harmonic transition-state theory on RPBE//rev-vdW-DF2 gives the reaction MoO(OH)Cl2* → MoO2Cl2* + H* on Si-terminated Mo5Si3(110) (remark: a bond is so stretched that an adsorbate may be little more than its pieces; a lower path, on which other bonds change too, may exist; the barrier may be far too high, as the path may not begin at the reactant's lowest pose) a log10 of the forward rate coefficient in s⁻¹ at 200 °C of -2.7, a log10 of the forward rate coefficient in s⁻¹ at 300 °C of 0.1 and a log10 of the forward rate coefficient in s⁻¹ at 400 °C of 2.0.
harmonic transition-state theory on rev-vdW-DF2 predicts that CHCC* dissociation into CH* and C2* on Ru(10-15) (remark: this method missed its lab check on barriers) has a log10 of the forward rate coefficient in s⁻¹ at 200 °C of 2.0, a log10 of the forward rate coefficient in s⁻¹ at 300 °C of 3.9, a log10 of the forward rate coefficient in s⁻¹ at 400 °C of 5.2 and a log10 of the site-normalized backward rate constant in s⁻¹ at unit coverages, 300 °C of -1.8.
harmonic transition-state theory on optB88-vdW//rev-vdW-DF2 predicts that the bond scission of adsorbed SiHF2 that gives SiF2* and H* on molybdenum (111) (remark: the same calculation in rev-vdW-DF2 missed its lab check on barriers) has a log10 of the forward rate coefficient in s⁻¹ at 200 °C of 10.3, a log10 of the forward rate coefficient in s⁻¹ at 300 °C of 10.8, a log10 of the forward rate coefficient in s⁻¹ at 400 °C of 11.2 and a log10 of the site-normalized backward rate constant in s⁻¹ at unit coverages, 300 °C of 9.0.
harmonic transition-state theory on optB88-vdW//rev-vdW-DF2 predicts that the reaction C2H4* → 2 CH2* on Al-terminated θ-CuAl2(001) (remark: the same calculation in rev-vdW-DF2 missed its lab check on barriers; the surface itself rearranges) has a log10 of the forward rate coefficient in s⁻¹ at 200 °C of -3.9, a log10 of the forward rate coefficient in s⁻¹ at 300 °C of -0.9, a log10 of the forward rate coefficient in s⁻¹ at 400 °C of 1.2, a log10 of the site-normalized backward rate constant in s⁻¹ at unit coverages, 300 °C of -7.6 and a log10 of the reactive sticking probability at 300 °C of -7.1.
harmonic transition-state theory on optB88-vdW//rev-vdW-DF2 predicts that the bond scission of adsorbed Al(CH3)2F that gives Al(CH3)2* and F* on tungsten (110) (remark: the same calculation in rev-vdW-DF2 missed its lab check on barriers; a bond is so stretched that an adsorbate may be little more than its pieces) has a log10 of the forward rate coefficient in s⁻¹ at 200 °C of 7.6, a log10 of the forward rate coefficient in s⁻¹ at 300 °C of 8.7 and a log10 of the forward rate coefficient in s⁻¹ at 400 °C of 9.5.
harmonic transition-state theory on r²SCAN+rVV10//rev-vdW-DF2 gives the dissociation of Al(CH3CH(CH2)CH3)(Me-amd)* into Al(Me-amd)* and CH3CH(CH2)CH3* on Al/Sc-terminated Al3Sc(111) (Me-amd: N,N'-dimethylacetamidinate) (remark: the same calculation in rev-vdW-DF2 missed its lab check on barriers) a log10 of the forward rate coefficient in s⁻¹ at 200 °C of 1.6, a log10 of the forward rate coefficient in s⁻¹ at 300 °C of 3.8, a log10 of the forward rate coefficient in s⁻¹ at 400 °C of 5.4 and a log10 of the site-normalized backward rate constant in s⁻¹ at unit coverages, 300 °C of 7.5.
harmonic transition-state theory on optB88-vdW//rev-vdW-DF2 gives the dissociation of adsorbed SiHF into adsorbed SiF and H on Mo/Si-terminated tetragonal MoSi2(110) (remark: the same calculation in rev-vdW-DF2 missed its lab check on barriers) a log10 of the forward rate coefficient in s⁻¹ at 200 °C of 7.1, a log10 of the forward rate coefficient in s⁻¹ at 300 °C of 8.2, a log10 of the forward rate coefficient in s⁻¹ at 400 °C of 9.0 and a log10 of the site-normalized backward rate constant in s⁻¹ at unit coverages, 300 °C of 8.1.
harmonic transition-state theory on RPBE//rev-vdW-DF2 predicts that the decomposition of adsorbed hexafluoroacetylacetonate to adsorbed CF3C(O)CC(CF3)O and adsorbed H on Cu(111) (hfac: hexafluoroacetylacetonate) has a log10 of the forward rate coefficient in s⁻¹ at 200 °C of 0.2, a log10 of the forward rate coefficient in s⁻¹ at 300 °C of 2.3, a log10 of the forward rate coefficient in s⁻¹ at 400 °C of 3.8 and a log10 of the site-normalized backward rate constant in s⁻¹ at unit coverages, 300 °C of 7.6.